Simulation summary

With DFT-r2SCAN, we obtain for TaBO₄ (I4₁/a) an ε_elec from r2SCAN of 5.30.
Calculations on a (011)-oriented surface of Zr₁₄Hf₅ScLiO₃₉ (P1) with DFT-r2SCAN (remark: may be polar) yield an E_surf of 1.26 J/m².
With DFT-HSE06, we obtain for SbSe2 (C2/m) a computed electronic band gap of 1.18 eV.
Calculations on Ba₃V₆O₁₉ (P1) with DFT-r2SCAN yield a shear modulus of elasticity of 20 GPa and an E-modulus of 52 GPa.
Calculations on RbReO3S (P21/c) with DFT-r2SCAN yield a ΔEf of -1.69 eV/atom.
With DFT-r2SCAN, we obtain for the (311) surface of Sc6Ti21C26 (Fm-3m) an E_surf of 2.23 J/m².
Calculations on Ag₃Rb₂CsSb₂ (R3̄m) with r²SCAN+rVV10 yield a net magnetization of 0.00 μB/atom.
With DFT-r2SCAN, we obtain for Al₂PdFe₂B₂ (Cmmm) a mass density of 6.60 g cm⁻³, a ΔE vs. competing phases of 31 meV atom⁻¹, an atomization energy per atom of 5.18 eV/atom and a DOS at EF of 0.27 per eV per atom.
With DFT-r2SCAN, we obtain for RbTm5S8 (C2/m) an ε_elec from r2SCAN of 4.99.
Calculations on TaMgN₂ (P6₃/mmc) with DFT-r2SCAN yield a net magnetization of 0.00 μB/atom.
With DFT-r2SCAN, we obtain for the (001) surface of SrCu9In2 (P4/mbm) a r2SCAN molecular adsorption energy of NH₃ of -1.00 eV.
With DFT-r2SCAN, we obtain for Sn₃Ac (R3̄m) a mean atomic volume of 29.9 A^3/atom.